First-principles data

lanthanum iridium oxide La<sub>4</sub>IrO<sub>7</sub> (space group C2/m), uniaxially strained by -3% along [010] | PBEsol | density of states within about 0.4 eV of the Fermi level 0.132 states/eV per atom | energy relative to the unstrained cell 11.58 meV/atom | uniaxial stress, positive in tension -8.195 GPa
intermetallic Ti<sub>2</sub>FeCo<sub>2</sub> (space group Immm), uniaxially strained by -2% along [001] | PBEsol+DMFT | largest lasting moment of a d shell in the paramagnet 1.034 μB | largest instantaneous moment of a d shell 2.010 μB | mass enhancement of the quasiparticles 1.889